With HSE06 hybrid DFT, we obtain for orthorhombic YNiAs (Cmcm, no. 63) a calculated band gap of 0.00 eV.
Calculations on cubic Ag<sub>6</sub>SbAsO<sub>8</sub> (P23, no. 195) with HSE06 hybrid DFT (remark: doubtful) yield a calculated band gap of 0.78 eV.
Calculations on a neutral Mo vacancy (13-fold site) in Hf5Mo5Ge6 (P321) (32-atom cell) with r²SCAN+SOC yield a DOS within ~0.4 eV of E<sub>F</sub> of 0.574 states/eV per atom.
Calculations on a neutral vacant La site (Va<sub>La</sub>) in tetragonal La<sub>2</sub>YSb<sub>2</sub> (P4/mbm, no. 127) (calculated in a cell of 30 atoms) with GGA-PBEsol yield a DOS within ~0.4 eV of E<sub>F</sub> of 0.831 states/eV per atom.